Calculated properties

| Compound | Symmetry | Functional | Plasma frequency [eV] | Rms Fermi velocity [×10⁵ m/s] | Resistivity times mean free path [×10⁻¹⁶ Ω m²] |
|---|---|---|---|---|---|
| Ni21Sb2P6 | Fm-3m | r²SCAN | 1.50 | 1.32 | 33.1 |